Computed values

gallium zinc oxide (amorphous, 1 Ga per 5 Zn), Zn atom (bonded to 3 O; to 4 O without the defect; 2.25 Å from the defect) at an O vacancy holding two H (charge +2; as one H on metal and a hydroxyl; the missing O was bonded to 4 Zn; nearest metals Zn at 1.9 Å, Zn at 1.9 Å, Zn at 2.3 Å, Zn at 2.9 Å and Zn at 3.1 Å) | HSE06 on r2SCAN geometries (remark: such values missed their lab check; a learned potential made the glass) | quadrupole coupling C_Q of ⁶⁷Zn 52.3 MHz
amorphous Ga-Zn oxide (Ga:Zn = 1:2), Zn atom (bonded to 4 O; 2.46 Å from the defect) at interstitial H (charge +1; as a hydroxyl; nearest metals Zn at 2.4 Å, Zn at 2.5 Å, Ga at 2.6 Å, Zn at 2.7 Å and Ga at 3.4 Å) | DFT (r2SCAN) (remark: such values missed their lab check; a learned potential made the glass; includes a lasting rearrangement of the glass) | quadrupole coupling C_Q of ⁶⁷Zn 29.8 MHz | field-gradient asymmetry η 0.57
indium zinc oxide (amorphous, 1 In per 2 Zn), Zn atom (bonded to 5 O; 3.14 Å from the defect) at an O vacancy (charge 0; the missing O was bonded to 2 In and 2 Zn; nearest metals Zn at 1.5 Å, Zn at 1.6 Å, In at 2.3 Å, In at 2.6 Å and Zn at 2.9 Å) | HSE06 on r2SCAN geometries (remark: such values missed their lab check; a learned potential made the glass) | quadrupole coupling C_Q of ⁶⁷Zn 14.2 MHz
gallium zinc oxide (amorphous, 1 Ga per 1 Zn), Zn atom (bonded to 5 O; 2.56 Å from the defect) at interstitial H (charge +1; as a hydroxyl; nearest metals Ga at 2.4 Å, Zn at 2.6 Å, Zn at 2.6 Å, Ga at 2.6 Å and Zn at 2.7 Å) | DFT (r2SCAN) (remark: such values missed their lab check; a learned potential made the glass) | quadrupole coupling C_Q of ⁶⁷Zn -36.6 MHz | field-gradient asymmetry η 0.57
indium zinc oxide (amorphous, 1 In per 5 Zn), Zn atom (bonded to 4 O at 1.93 to 1.99 Å) (the higher in coupling of 2 such), quenched sample no. 4, free of defects | LAK on r2SCAN geometries (remark: such values missed their lab check; a learned potential made the glass) | quadrupole coupling C_Q of ⁶⁷Zn 12.3 MHz
amorphous In-Zn oxide (In:Zn = 1:3), Zn atom (bonded to 4 O; 3.20 Å from the defect) at interstitial H (charge -1; as H on metal; nearest metals In at 1.8 Å, Zn at 2.5 Å, Zn at 2.6 Å, Zn at 2.7 Å and Zn at 3.2 Å) | DFT (r2SCAN) (remark: such values missed their lab check; a learned potential made the glass; usually not the lowest form at this charge) | quadrupole coupling C_Q of ⁶⁷Zn 19.2 MHz | field-gradient asymmetry η 0.16
amorphous In-Ga-Zn oxide (In:Ga:Zn = 3:2:1), Zn atom (bonded to 4 O; 3.49 Å from the defect) at interstitial H (charge +1; as a hydroxyl; nearest metals Ga at 2.4 Å, Zn at 2.5 Å, Ga at 2.8 Å, Zn at 2.9 Å and Ga at 3.1 Å) | HSE06 on r2SCAN geometries (remark: such values missed their lab check; a learned potential made the glass) | quadrupole coupling C_Q of ⁶⁷Zn -19.9 MHz
gallium zinc oxide (amorphous, 5 Ga per 1 Zn), Zn atom (bonded to 4 O; 3.79 Å from the defect) at an O vacancy (charge +2; the missing O was bonded to 3 Ga; nearest metals Ga at 1.7 Å, Ga at 2.4 Å, Ga at 2.7 Å, Ga at 2.9 Å and Ga at 3.2 Å) | LAK on r2SCAN geometries (remark: such values missed their lab check; a learned potential made the glass) | quadrupole coupling C_Q of ⁶⁷Zn 18.1 MHz
amorphous In-Ga-Zn oxide (In:Ga:Zn = 1:3:6), Zn atom (bonded to 4 O; 3.82 Å from the defect) at an O vacancy with one H 4.2 Å away (charge -1; as H on metal; the missing O was bonded to 1 Ga and 3 Zn; the metals nearest to the vacant site are Zn at 1.4 Å, Zn at 1.4 Å, Zn at 1.6 Å, Zn at 3.4 Å and Zn at 3.4 Å) | DFT (r2SCAN) (remark: such values missed their lab check; a learned potential made the glass; metals trap two of the electrons, and in HSE06 such forms are almost never as stable as charge +1) | quadrupole coupling C_Q of ⁶⁷Zn -15.7 MHz | field-gradient asymmetry η 0.81
amorphous In-Ga-Zn-O (In:Ga:Zn = 2:1:2), Zn atom (bonded to 4 O; 3.88 Å from the defect) at interstitial H (charge -1; as a hydroxyl; nearest metals In at 2.6 Å, Zn at 2.6 Å, Zn at 2.6 Å, In at 2.7 Å and In at 2.8 Å) | DFT (r2SCAN) (remark: such values missed their lab check; a learned potential made the glass; it may ionize in a larger cell; metals trap two of the electrons, and in HSE06 such forms are almost never as stable as charge +1; the sign means little, as η is near 1) | quadrupole coupling C_Q of ⁶⁷Zn -18.9 MHz | field-gradient asymmetry η 0.93
amorphous In-Ga-Zn-O (In:Ga:Zn = 1:1:4), Zn atom (bonded to 4 O; 3.93 Å from the defect) at interstitial H (charge +1; as a hydroxyl; nearest metals Zn at 2.3 Å, Ga at 2.6 Å, Ga at 2.7 Å, In at 2.9 Å and Zn at 2.9 Å) | DFT (r2SCAN) (remark: such values missed their lab check; a learned potential made the glass) | quadrupole coupling C_Q of ⁶⁷Zn 19.9 MHz | field-gradient asymmetry η 0.84
a-InGaZnO₄, Zn atom (bonded to 4 O; 2.23 Å from the defect) at an O vacancy with one H 4.2 Å away (charge -1; as H on metal; the missing O was bonded to 2 In, 1 Ga and 1 Zn; the metals nearest to the vacant site are In at 1.6 Å, In at 2.0 Å, Zn at 2.2 Å, Ga at 3.3 Å and Ga at 3.4 Å) | LAK on r2SCAN geometries (remark: such values missed their lab check; a learned potential made the glass; metals trap two of the electrons, and in HSE06 such forms are almost never as stable as charge +1; the sign means little, as η is near 1) | quadrupole coupling C_Q of ⁶⁷Zn 30.8 MHz